Calculated properties

Ni-diopside (NiCaSi₂O₆) by r2SCAN+U → specific heat at constant volume at 298 K 0.667 J/g·K
lithium hexahydroxyplatinate in P3̄, trigonal by r2SCAN+rVV10 → specific heat at constant volume at 298 K 0.657 J/g·K
GdLiO₂ in Pnma, orthorhombic by r2SCAN → specific heat at constant volume at 298 K 0.406 J/g·K
NiMgAgF₆ in C2/c, monoclinic by r2SCAN+U → specific heat at constant volume at 298 K 0.624 J/g·K
SnZnAg₂TeS₃ in Cm, monoclinic by r2SCAN+rVV10 → specific heat at constant volume at 298 K 0.299 J/g·K
SrCuTe₂O₆ in C2/c, monoclinic by r2SCAN → specific heat at constant volume at 298 K 0.396 J/g·K
AlSrSiH in P3m1, trigonal by r2SCAN → specific heat at constant volume at 298 K 0.503 J/g·K
X2-Y2SiO5 in C2/c by r2SCAN → specific heat at constant volume at 298 K 0.502 J/g·K
CuF3 in P6322 by r2SCAN → specific heat at constant volume at 298 K 0.672 J/g·K
Al₂Ga₂As₂O₉ in Pbam, orthorhombic by r2SCAN → specific heat at constant volume at 298 K 0.544 J/g·K
Rb2MoO4 in C2/m by r2SCAN → specific heat at constant volume at 298 K 0.426 J/g·K
ThAsO₄F in C2/m, monoclinic by r2SCAN → specific heat at constant volume at 298 K 0.344 J/g·K